Calculated properties

Formula  Case  Method  Remark  Result
an N dangling bond (backed by two Ga and one Al) near the interface of Al2O3 on Al0.25Ga0.75N(0001)  1.3 Å into the Al0.25Ga0.75N from interface 2, the N face, (000-1), of Al0.25Ga0.75N against Al2O3  TASK  one site in one model; the same calculation in HSE06 failed its lab check on Si and SiC  (0/-1) charge transition level above the VBM of Al0.25Ga0.75N 1.00 eV
N vacancy near the interface of a Si3N4 layer on the polar faces of Al0.25Ga0.75N  interface 2, Al0.25Ga0.75N (000-1) (N face)/amorphous Si3N4, d = 4.0 Å into the Si3N4, site bonded to 3 Si atoms  TASK  one site in one model; a metastable level in HSE06; not converged with the cell's size; the same calculation in HSE06 missed its lab check  (+3/+2) charge transition level above the VBM of Al0.25Ga0.75N 2.01 eV
N3≡Ga• dangling bond near the SiO2/Al0.25Ga0.75N polar-face interfaces  0.5 Å into Al0.25Ga0.75N from its metal-face (0001) plane, which forms interface 1 with SiO2  TASK  one site in one model; the same calculation in HSE06 failed its lab check on Si and SiC  (+1/0) charge transition level above the VBM of Al0.25Ga0.75N 2.41 eV; (0/-1) charge transition level above the VBM of Al0.25Ga0.75N 3.40 eV